With r2SCAN meta-GGA, we obtain for monoclinic Sr2CuZn2 [C2/m] an elastic shear modulus of 14.2 GPa, a Young's modulus E of 37.3 GPa, a Poisson's coefficient ν of 0.32, a mass per unit volume of 4.61 g/cc, a modulus of hydrostatic compression of 33.1 GPa and a Ranganathan–Ostoja-Starzewski anisotropy index of 0.28.
Calculations on CoPtS4 [P2/m] with r2SCAN+rVV10 yield an elastic shear modulus of 43.4 GPa, a Young's modulus E of 109 GPa, a Poisson's coefficient ν of 0.25, a mass per unit volume of 6.48 g/cc, a modulus of hydrostatic compression of 59.8 GPa and a Ranganathan–Ostoja-Starzewski anisotropy index of 2.6.
Experimentally, BaHBr (P4/nmm) has a density of 4.73 g/cm³ (PbClF type, 298 K). With r2SCAN+rVV10, we obtain for tetragonal BaHBr [P4/nmm] an elastic shear modulus of 18.8 GPa, a Young's modulus E of 47.7 GPa, a Poisson's coefficient ν of 0.27, a mass per unit volume of 4.85 g/cc, a modulus of hydrostatic compression of 34.2 GPa and a Ranganathan–Ostoja-Starzewski anisotropy index of 0.36.
With r2SCAN meta-GGA, we obtain for monoclinic ordered Sr0.25Ca0.75 [C2/m] an elastic shear modulus of 7.2 GPa, a Young's modulus E of 18.9 GPa, a Poisson's coefficient ν of 0.30, a mass per unit volume of 1.86 g/cc, a modulus of hydrostatic compression of 15.9 GPa and a Ranganathan–Ostoja-Starzewski anisotropy index of 3.5.
Calculations on rhombohedral Ba6RhAgAu2 [R3] with r2SCAN meta-GGA yield an elastic shear modulus of 8.5 GPa, a Young's modulus E of 22.0 GPa, a Poisson's coefficient ν of 0.30, a mass per unit volume of 5.57 g/cc, a modulus of hydrostatic compression of 18.6 GPa and a Ranganathan–Ostoja-Starzewski anisotropy index of 0.41.
Calculations on trigonal Nb3Mn8Ga [P3m1] with r2SCAN meta-GGA yield an elastic shear modulus of 81.4 GPa, a Young's modulus E of 187 GPa, a Poisson's coefficient ν of 0.15, a mass per unit volume of 7.62 g/cc, a modulus of hydrostatic compression of 87.4 GPa and a Ranganathan–Ostoja-Starzewski anisotropy index of 0.11.
Calculations on tetragonal Dy2Pd2Pb [P4/mbm] with r2SCAN meta-GGA yield an elastic shear modulus of 32.6 GPa, a Young's modulus E of 87.4 GPa, a Poisson's coefficient ν of 0.34, a mass per unit volume of 11.2 g/cc, a modulus of hydrostatic compression of 92.1 GPa and a Ranganathan–Ostoja-Starzewski anisotropy index of 0.06.
With r2SCAN meta-GGA, we obtain for Ba7Ru4O15Br2 [R-3m] an elastic shear modulus of 28.5 GPa, a Young's modulus E of 74.2 GPa, a Poisson's coefficient ν of 0.30, a mass per unit volume of 5.67 g/cc, a modulus of hydrostatic compression of 62.0 GPa and a Ranganathan–Ostoja-Starzewski anisotropy index of 1.1.
Measurements on Ir2Si (Pnma) find a density of 17.066 g/cm³ (X-ray). Calculations on cubic Ir2Si [Fm-3m] with r2SCAN meta-GGA yield an elastic shear modulus of 71.9 GPa, a Young's modulus E of 199 GPa, a Poisson's coefficient ν of 0.38, a mass per unit volume of 15.5 g/cc, a modulus of hydrostatic compression of 277 GPa and a Ranganathan–Ostoja-Starzewski anisotropy index of 2.5.
Measurements on K4(CO3)2·3H2O (C2/c) find a density of 2.13 g/cm³ (monoclinic). With r2SCAN+rVV10, we obtain for monoclinic K4(CO3)2·3H2O [C2/c] an elastic shear modulus of 14.2 GPa, a Young's modulus E of 37.8 GPa, a Poisson's coefficient ν of 0.33, a mass per unit volume of 2.28 g/cc, a modulus of hydrostatic compression of 37.5 GPa and a Ranganathan–Ostoja-Starzewski anisotropy index of 0.81.
Calculations on trigonal Ba3SrPt2O9 [P-3m1] with r2SCAN meta-GGA yield an elastic shear modulus of 56.0 GPa, a Young's modulus E of 145 GPa, a Poisson's coefficient ν of 0.30, a mass per unit volume of 7.71 g/cc, a modulus of hydrostatic compression of 117 GPa and a Ranganathan–Ostoja-Starzewski anisotropy index of 0.38.
Calculations on Sc7Pt2Se2 [Imm2] with r2SCAN meta-GGA yield an elastic shear modulus of 41.7 GPa, a Young's modulus E of 108 GPa, a Poisson's coefficient ν of 0.30, a mass per unit volume of 6.30 g/cc, a modulus of hydrostatic compression of 88.6 GPa and a Ranganathan–Ostoja-Starzewski anisotropy index of 0.38.